Computed values

formula & space group & case & theory & remark & result \\
\hline
rhombohedral Be$_{17}$Zr$_2$ & #166 & Ti$_\text{Zr}$, 1 of 4 replaced & PBEsol & - & electronic density of states near the Fermi level (within about 0.4 eV) 0.172 states/eV per atom \\
cubic CaAgCu$_4$ & #216 & V$_\text{Cu}^{×}$, 24-atom simulation cell & r2SCAN & - & electronic density of states near the Fermi level (within about 0.4 eV) 0.360 states/eV per atom \\
hexagonal VNbO$_4$ & #187 & v$_\text{Nb}^{×}$, 24-atom simulation cell & rVV10 & doubtful & electronic density of states near the Fermi level (within about 0.4 eV) 0.360 states/eV per atom; spin polarisation in the vicinity of the Fermi level -44.66 %; total magnetization of the cell 3.887 μB \\
tetragonal TiCo$_2$Pt & #131 & Sc$_\text{Ti}$, 1 of 8 replaced & r2SCAN & doubtful & electronic density of states near the Fermi level (within about 0.4 eV) 0.574 states/eV per atom; spin polarisation in the vicinity of the Fermi level -81.33 %; total magnetization of the cell 15.2 μB; maximum atom-resolved spin moment 1.387 μB \\